{"formula": "Si substituting for Mo at the (211) twin boundary in C11b MoSi2", "case": "one antisite atom per 0.85 nm²", "xc": "RPBE", "remark": "not checked against measurements; the antisite atom relaxes over 1 Å off that site", "segregation energy at the most stable site, relative to a substitutional site in bulk MoSi₂ (negative = favorable segregation) [eV]": -2.08}
{"formula": "3C-SiC", "case": "Pt_Si, 3C polytype, charge +1, spin 1/2, about C1 symmetry, nucleus: Si with 4 C at 1.88 Å, 3.15 Å from the atom with the most spin", "xc": "PBEsol on HSE06 geometries", "Voronoi atomic spin population ρ [electrons]": 0.018}
{"formula": "indium gallium oxide (amorphous, 1 In per 5 Ga)", "case": "O atom (bonded to 3 Ga; 3.26 Å from the defect) at an O vacancy (charge +2; the missing O was bonded to 3 Ga; nearest metals Ga at 1.8 Å, Ga at 2.3 Å, Ga at 2.4 Å, Ga at 2.5 Å and In at 3.5 Å)", "xc": "r²SCAN", "remark": "not checked against measurements; a learned potential made the glass; without the cell's charged background, about 0.2 eV higher per unit of positive charge; with the core hole its sign may differ", "O 1s binding energy shift in the initial-state approximation, relative to the O mean in the pristine film [eV]": -0.25, "O 1s binding energy shift in the initial-state approximation, relative to the same atom without the defect [eV]": 0.26}
{"formula": "CH₂CHCH₂* dissociation to CH₂CHCH* + H* on the TiN(100) surface exposing both N and Ti", "xc": "r2SCAN+rVV10//rev-vdW-DF2", "remark": "the same calculation in rev-vdW-DF2 missed its lab check", "E_TS − E_IS, with the adsorbed reactant as initial state [eV]": 1.95}
{"formula": "clean Al(111)", "case": "C atom (in CO; bonded to O, and to Al of the surface) of the adsorbed product of the step Co(C5H5)(CO)* → Co(C5H5)* + CO* (earlier: CoCp(CO)2 dissociates at its bond to CO), coverage 0.91 × 10¹⁴ cm⁻²", "xc": "r2SCAN ΔSCF on r2SCAN+rVV10 geometries", "remark": "not checked against measurements; the product may have lower forms", "C 1s binding energy plus the adsorbate-free surface's work function, minus the 1s binding energy of C bonded to O and Co in gas-phase CoCp(CO)2 [eV]": -3.00, "initial-state part of the C 1s shift (relative to C bonded to O and Co in gaseous CoCp(CO)2, after adding the adsorbate-free surface's work function) [eV]": 0.62, "final-state (screening) part of the C 1s shift (relative to C bonded to O and Co in gaseous CoCp(CO)2, after adding the adsorbate-free surface's work function) [eV]": -3.62}
{"formula": "the aqueous cleavage of the Si-N bond of Si(NH2)(OH)2-NHSiH3 (a cluster model of silicon nitride) by HF with HCl", "case": "3 further explicit waters, etchant at 1 mol/L, its parts already together, associative path", "xc": "ωB97M-V/C-PCM//B3LYP-D4", "remark": "this method missed its lab check; the change with temperature is unreliable; probably overstates the barrier, as another protonated group would leave first; rough, as its top isn't a saddle; ωB97M-V's Si-N barriers are far below those from measured etch rates", "log10 of the reaction rate per bond in 1/s from the Eyring equation at 80 °C with the preassociated etchant complex at 1 M": 9.7}
{"formula": "non-crystalline In–Ga–Zn oxide with [In]:[Ga]:[Zn] = 1:3:2", "case": "O atom (bonded to 1 Ga and 2 Zn; to 1 Ga and 3 Zn without the defect; 2.84 Å from the defect) at an O vacancy holding one H (charge +1; as H on metal; the missing O was bonded to 1 Ga and 3 Zn; nearest metals Zn at 1.9 Å, Zn at 1.9 Å, Ga at 2.4 Å, Zn at 3.0 Å and Ga at 3.4 Å)", "xc": "HSE06 on r2SCAN geometries", "remark": "such values missed their lab check; a learned potential made the glass", "nuclear quadrupole coupling constant C_Q of ¹⁷O [MHz]": 5.50}
{"formula": "amorphous SiO₂ capacitor with Mo(110) electrodes and 1.8 excess O atoms per nm²", "case": "O atom (bonded to 1 Si at 1.61 Å and 1 Ti at 1.89 Å with an angle of 99°; bonded to the added Ti; 3.3 Å into the amorphous SiO2 from the electrode's outer plane) at Ti on Si's site (2.5 Å into the amorphous SiO2 from the electrode's outer plane) in a stack", "xc": "LAK ΔSCF on r2SCAN geometries", "remark": "atoms' shifts narrowly missed their lab check; one small model of the interface; the stack has a lower, rebuilt form; includes a wider rearrangement of the stack", "O 1s CLS vs. the same atom with the defect absent [eV]": -1.74}